Calculated properties

crystal; symmetry; case; functional; remark; result
HfZrO4; Pc; La on Hf's site next to Y on Hf's site, polar orthorhombic phase, Hf and Zr in alternate (001) planes, charge -1, spin 1/2, about C1 symmetry, nucleus: O with 1 Zr at 2.07 Å, 1 O at 2.13 Å, 1 Y at 2.22 Å and 1 La at 2.29 Å, with the most spin; r2SCAN on HSE06 geometries; this charge is never the stable one; "¹⁷O nuclear quadrupole coupling e²Qq/h -8.61 MHz; Voronoi spin population of the atom 0.504 electrons"
monoclinic-phase Hf₀.₅Zr₀.₅O₂ (P21/c) with 3.12% of anion sites occupied by N and 3.12% by F; -; stress-free, one quasi-random Hf16Zr16O60N2F2 cell; r2SCAN+rVV10; -; "mean static dielectric constant at fixed strain 18.2; smallest eigenvalue of the static εr tensor at zero strain change 15.3; intermediate principal static dielectric constant (strain-clamped) 19.1; largest eigenvalue of the static dielectric tensor at fixed strain 20.1"
NH₃(ads) on Rh(211) at a preadsorbed hfac coverage of 1.7 nm⁻²; -; 1.78 nm² cell, hfac: hexafluoroacetylacetonate; r2SCAN+rVV10//rev-vdW-DF2; "the same calculation in rev-vdW-DF2 missed its lab check on clean surfaces; the layer has a lower arrangement that the search missed; the search may have missed a lower arrangement of the layer; the slab's lower magnetic state isn't used; the clean surface's cell may differ in width"; ΔΔE_ads vs. clean surface (positive = weaker binding) -0.45 eV
the reaction Sc(MeCp)3* → Sc(cyclo[C(CH2)CHCHCHCH])(MeCp)2* + H* on Al/Sc-terminated Al3Sc(111) precovered with 2.5 CH3CH(CH2)CH3 per nm²; -; 2.03 nm² cell; optB88-vdW//rev-vdW-DF2; "the same calculation in rev-vdW-DF2 missed its lab check on clean surfaces' barriers; the surface itself rearranges; the layer rearranges into a higher form than its reference, and a lower one may exist"; "activation barrier relative to the adsorbed reactant 1.32 eV; transition-state energy relative to that on the clean surface, both referenced to the gas phase -0.11 eV"
transition state 2 for aqueous-phase rupture of the Ti–O bond by HF plus H₃O⁺ in a Ti(OH)F₂-OTi(OH)₃ cluster representing TiO₂; -; "3 further explicit waters, etchant at 1 mol/L, its parts already together, a path on which the metal first binds the new group; at this point: 2 H transfers"; B3LYP-D4/C-PCM; -; "d(Ti–O) for the bond to the leaving group 1.958 angstrom; imaginary-mode frequency νi (magnitude) 726 cm⁻¹"
α-cristobalite SiO₂(101) surface with 4.9 single silanol groups per nm²; -; "C atom (in C3H9O2Si; bonded to 3 H and O; one of 2 alike) of the adsorbed product of the step O-H* + SiMe(OMe)3 → O-SiMe(OMe)2* + MeOH, coverage 0.61 per nm²"; PBEsol ΔSCF on r2SCAN+rVV10 geometries; "not checked against measurements; the product may have lower forms"; core-level C 1s binding-energy shift (relative to C bonded to 3 H and O in gaseous SiMe(OMe)3) 0.15 eV
MgO; Fm-3m; interstitial As, charge -1, no free-carrier scattering, 1e20 defects/cm³; r2SCAN + T-matrix and Boltzmann transport; "this method missed its lab check on dopants that give free carriers; the defect's scattering is probably a little low"; "phonon thermal conductivity kph at 300 K for a Casimir length of 20 nm 12.9 W/(m·K); phonon thermal conductivity kph at 300 K for a Casimir length of 100 nm 17.8 W/(m·K); phonon thermal conductivity kph at 300 K for a Casimir length of 1000 nm 22.3 W/(m·K)"
CdS; P6₃mc, No. 186; wurtzite structure, in tension along [10-10], other stresses relaxed; r2SCAN; -; stiffness of the softest long-wavelength acoustic mode at a tensile strain of 19.4% 3.3 GPa